Calculated properties

## short-circuited TiN(111)/Hf0.5Zr0.5O2(001)/TiN(111) capacitor with a polar Pca2_1 film and N-terminated electrodes, 8 cation planes thick, ordered alloy, rock-salt TiN strained to fit the film, abrupt single-domain model, polarization counted from cubic fluorite, with 1/2 O added and 1/2 H added for each outermost cation at its top interface, polarized away from the top interface, at the interface that the polarization points toward
r2SCAN+rVV10 results
remark: not checked against measurements; an electrode reconstructed; the film reconstructed here
area-normalised count of contacts from film hafnium to electrode titanium: 11.4 per nm²
closest Hf(film)···Ti(electrode) contact: 3.26 angstrom
mean interfacial bond length between film Hf and electrode Ti: 3.56 angstrom